Computed values

clean Si(111)-2×2 with adatoms, gain peak (mostly the symmetric Si-H stretch of SiH3 bonded to Si) in the infrared difference spectrum (after less before, reacting groups only, field normal to the surface, 20 cm-1 line width) of the step Si2H6(g) → SiH3* + SiH3* (at an adatom and the nearest rest atom (bare Si and bare Si)), A_cell = 1.5 nm²
functional: r2SCAN+rVV10
remark: the product may have lower forms
harmonic frequency ω: 2198 cm⁻¹

amorphous SiO2 with 4.1 Si-CH3 per nm², band of the C-H stretch of CH3 bonded to Si (one mode per cell), A_cell = 1.5 nm²
functional: PBEsol
remark: such values missed their lab check in r2SCAN+rVV10; one small patch, and a learned potential made the glass
harmonic frequency ω: 3154 cm⁻¹